LC-ωPBE-D3(BJ)/SMD//B3LYP-D4 predicts that attack by H<sub>2</sub>O<sub>2</sub>, with retention of its O–O bond, that ruptures the Si–O bond of a Si(OSiH<sub>3</sub>)F<sub>2</sub>-OSiH<sub>3</sub> cluster representing SiO<sub>2</sub> in aqueous medium (3 further explicit waters, etchant at 1 mol/L, associative path) (remark: this method missed its lab check; the change with temperature is unreliable) has a log10 of the Eyring rate constant per bond (s⁻¹) at 80 °C and 1 M etchant of -0.4.
PBE0-D3(BJ)/SMD//B3LYP-D4 gives the aqueous cleavage of the Si-O bond of SiF3-OSi(CH3)3 (a cluster model of a silylated oxide or low-k film) by HF with H3O⁺ (3 further explicit waters, etchant at 1 mol/L, its parts already together, associative path) (remark: this method missed its lab check; the change with temperature is unreliable) a log10 of the reaction rate per bond in 1/s from the Eyring equation at 80 °C with the preassociated etchant complex at 1 M of 2.3.
LC-ωPBE-D3(BJ)/SMD//B3LYP-D4 gives the aqueous cleavage of the Si-C bond of Si(OH)3-CH2SiH3 (a cluster model of SiC or SiCO) by OH⁻ (4 further explicit waters, etchant at 1 mol/L, associative path) (remark: this method missed its lab check; the change with temperature is unreliable; B3LYP-D4 and ωB97M-V disagree, so the saddle may be misplaced) a log10 of the Eyring rate constant per bond (s⁻¹) at 80 °C and 1 M etchant of -4.9.
PBE0-D3(BJ)/SMD//B3LYP-D4 predicts that the reaction in which H<sub>2</sub>O<sub>2</sub> oxidizes the Si-Si bond of the silicon model cluster SiH<sub>2</sub>(OH)-SiF<sub>3</sub> in water (3 further explicit waters, etchant at 1 mol/L, multistep oxidation) (remark: this method missed its lab check; the change with temperature is unreliable) has a log10 of the Eyring rate constant per bond (s⁻¹) at 80 °C and 1 M etchant of 5.8.
PBE0-D3(BJ)/SMD//B3LYP-D4 predicts that the rupture of the Hf–O linkage of Hf(OH)<sub>3</sub>–OSi(OH)<sub>3</sub> (a molecular model of hafnium silicate) on reaction with HF in water (3 further explicit waters, etchant at 1 mol/L, a path on which the metal first binds the new group) (remark: this method missed its lab check; the change with temperature is unreliable; the metal has fewer neighbors than in many solids, so may react far more easily than its film; the metal may hold too few waters; ωB97M-V's barriers on metals are below measured ones; forms with a further bridge, which can be much lower, were left out) has a log10 of the Eyring rate constant per bond (s⁻¹) at 80 °C and 1 M etchant of 4.7.
PBE0-D3(BJ)/SMD//B3LYP-D4 predicts that the aqueous cleavage of the Ge-S bond of GeH2(OH)-SGeH3 (a cluster model of GeS2) by acid hydrolysis with H3O⁺ (3 further explicit waters, etchant at 1 mol/L, direct path with no adduct) (remark: this method missed its lab check; the change with temperature is unreliable; probably too high, as the hydronium must stay beside the bond) has a log10 of the Eyring rate constant per bond (s⁻¹) at 80 °C and 1 M etchant of -3.0 and a log10 of the Eyring rate constant per bond (s⁻¹) at 160 °C and 1 M etchant of -1.8.
r2SCAN-D4/SMD//B3LYP-D4 predicts that the reaction of H<sub>3</sub>O⁺(aq) with the low-k SiOCH model cluster SiF<sub>3</sub>-CH<sub>3</sub> that hydrolyzes the Si–C bond (2 further explicit waters, etchant at 1 mol/L, associative path) (remark: this method missed its lab check; the change with temperature is unreliable; probably too high, as the hydronium must stay beside the bond) has a log10 of the Eyring rate constant per bond (s⁻¹) at 80 °C and 1 M etchant of -13.4 and a log10 of the Eyring rate constant per bond (s⁻¹) at 160 °C and 1 M etchant of -10.1.
ωB97M-V/C-PCM//B3LYP-D4 gives the breaking of the Al-O bond in a cluster model of Al<sub>2</sub>O<sub>3</sub>, Al(OH)<sub>2</sub>(H<sub>2</sub>O)-OAl(OH)<sub>2</sub>(H<sub>2</sub>O), on reaction with HBr in the aqueous phase (3 further explicit waters, etchant at 1 mol/L, its parts already together, direct path with no adduct) (remark: this method missed its lab check; the change with temperature is unreliable; the metal has fewer neighbors than in many solids, so may react far more easily than its film; the metal may hold too few waters; ωB97M-V's barriers on metals are below measured ones; forms with a further bridge, which can be much lower, were left out) a log10 of the reaction rate per bond in 1/s from the Eyring equation at 80 °C with the preassociated etchant complex at 1 M of 5.3.
ωB97M-V/C-PCM//B3LYP-D4 gives the aqueous cleavage of the Si-Br bond of Si(SiH3)3-Br (a cluster model of silicon after a halogen's etch) by water (helped by F⁻) (3 further explicit waters, etchant at 1 mol/L, associative path) (remark: this method missed its lab check; the change with temperature is unreliable; rough, as its top isn't a saddle) a log10 of the Eyring rate constant per bond (s⁻¹) at 80 °C and 1 M etchant of 6.7.
LC-ωPBE-D3(BJ)/SMD//B3LYP-D4 gives Si–Si backbond rupture by HF<sub>2</sub>⁻ in an aqueous medium at a Si(100) site modeled as SiF<sub>2</sub>-Si on an edge of a Si10 cage with H termination (3 further explicit waters, etchant at 1 mol/L, associative path) (remark: this method missed its lab check; the change with temperature is unreliable; rough, as its top isn't a saddle) a log10 of the Eyring rate constant per bond (s⁻¹) at 80 °C and 1 M etchant of 0.8.
r2SCAN-D4/SMD//B3LYP-D4 gives the aqueous cleavage of the Si-C bond of Si(NH2)3-CH2SiH3 (a cluster model of SiCN) by water (3 further explicit waters, in pure water, associative path) (remark: this method missed its lab check; the change with temperature is unreliable; probably overstates the barrier, as another protonated group would leave first) a log10 of the Eyring rate constant per bond (s⁻¹) in pure water at 80 °C of -6.4 and a log10 of the Eyring rate constant per bond (s⁻¹) in pure water at 160 °C of -3.1.
ωB97M-V/C-PCM//B3LYP-D4 predicts that the Hf-O cleavage reaction in the wet etch of Hf silicate by aqueous OH⁻ (model cluster HfF<sub>3</sub>-OSi(OH)<sub>3</sub>) (3 further explicit waters, etchant at 1 mol/L, hydrolysis) (remark: this method missed its lab check; the change with temperature is unreliable; rough, as its top isn't a saddle; the metal has fewer neighbors than in many solids, so may react far more easily than its film; the metal may hold too few waters; ωB97M-V's barriers on metals are below measured ones; forms with a further bridge, which can be much lower, were left out) has a log10 of the Eyring rate constant per bond (s⁻¹) at 80 °C and 1 M etchant of 1.1.
r2SCAN-D4/SMD//B3LYP-D4 gives Si–C scission (cluster: Si(CH<sub>3</sub>)<sub>2</sub>(OH)-CH<sub>3</sub>, model for: low-k OSG, etchant: aq. HF<sub>2</sub>⁻) (3 further explicit waters, etchant at 1 mol/L, direct path with no adduct) (remark: this method missed its lab check; the change with temperature is unreliable; B3LYP-D4 and ωB97M-V disagree, so the saddle may be misplaced) a log10 of the Eyring rate constant per bond (s⁻¹) at 80 °C and 1 M etchant of -11.1.
LC-ωPBE-D3(BJ)/SMD//B3LYP-D4 predicts that Si–Si backbond rupture by OH⁻ in an aqueous medium at a Si(100) site modeled as Si(OH)F-Si on an edge of a Si10 cage with H termination (3 further explicit waters, etchant at 1 mol/L, associative path) (remark: this method missed its lab check; the change with temperature is unreliable) has a log10 of the Eyring rate constant per bond (s⁻¹) at 80 °C and 1 M etchant of 3.5.
LC-ωPBE-D3(BJ)/SMD//B3LYP-D4 predicts that the aqueous cleavage of the Si-H bond of Si(GeH3)(SiH3)2-H (a cluster model of SiGe) by HF2⁻ (3 further explicit waters, etchant at 1 mol/L, direct path with no adduct) (remark: this method missed its lab check; the change with temperature is unreliable) has a log10 of the Eyring rate constant per bond (s⁻¹) at 80 °C and 1 M etchant of -0.2.
ωB97M-V/C-PCM//B3LYP-D4 gives the reaction of H<sub>3</sub>O⁺(aq) with the low-k SiOCH model cluster Si(CH<sub>3</sub>)<sub>2</sub>(OH)-CH<sub>3</sub> that hydrolyzes the Si–C bond (3 further explicit waters, etchant at 1 mol/L, dissociative path) (remark: this method missed its lab check; the change with temperature is unreliable; probably too high, as the hydronium must stay beside the bond) a log10 of the Eyring rate constant per bond (s⁻¹) at 80 °C and 1 M etchant of -12.2 and a log10 of the Eyring rate constant per bond (s⁻¹) at 160 °C and 1 M etchant of -9.3.